DFT results

Formula  System  Functional  Remark  Calculated mean position of the P s gap level above E_VBM [eV]  Calculated P s gap-state band bottom, measured from the valence-band maximum [eV]  Calculated upper edge of the P s impurity band in the gap, above the VBM [eV]  Occupation of the in-gap P s state [%]  P character of the P s-like in-gap state [%]
monoclinic β polymorph of Ga₂O₃ (C2/m) with Ga-site P doping (site fraction 4.17%, dopant density 1.6×10²¹/cm³)  periodically repeated neutral dopants, site with 4 O neighbors and point symmetry m, r2SCAN lattice constants of the pristine host, no SOC  DFT (r2SCAN)  not checked against measurements; another form is close in energy, and other methods may prefer it  2.43  2.19  2.50  100  33